r2SCAN run on hexagonal Au₅K (space group #191) finished: formation energy = -0.25 eV per atom
HSE06+D3 run on rhombohedral GeLiN (space group #160) finished: calculated band gap = 2.05 eV
r²SCANh run on monoclinic AgAuLi₂S₂ (space group #12) (remark: without LO-TO splitting) finished: highest zone-center phonon = 398 cm⁻¹
r²SCANh run on orthorhombic AsGaGe₂Si₂ (space group #19) (remark: without LO-TO splitting) finished: highest zone-center phonon = 414 cm⁻¹
phonons at Γ and the response to a field (r²SCAN+rVV10) run on orthorhombic Cu₂Se₃Ti (space group #59), temperature: 600, bands: hse06, carriers: holes, doping: 19 finished: static permittivity, as AMSET was given it = 10.1, polar phonon's effective energy = 32 meV
r2SCAN run on tetragonal CuGe₂IrTi₂ (space group #122) finished: shear modulus = 71 GPa, Young's modulus = 185 GPa
r²SCAN+rVV10 run on Zn7(CN2)6(OH)F (space group Cm), (010) surface finished: surface energy = 0.67 J/m²
r2SCAN run on hexagonal B₆Mg₂Ti (space group #191) finished: volume = 9.2 Å³ per atom
HSE06 run on SiSe2 (space group I-4) finished: calculated band gap = 3.55 eV; vs experiment: SiSe2 (phase not stated): band gap 2.4 eV
r²SCAN+rVV10 run on AgMgAuSiTe4 (space group I-4), (121) surface (remark: may be polar) finished: surface energy = 0.40 J/m²
r²SCAN, for the best-conducting or the mean polarisation run on rhombohedral Ca₆Li₂O₁₁Sc₄ (space group #160), wavelength: 555, thickness: 200 finished: energy of the lowest plasmon for the best-conducting or the mean polarisation = 1.45 eV
r2SCAN run on tetragonal CoGe₄Ni (space group #123) finished: bulk modulus = 131 GPa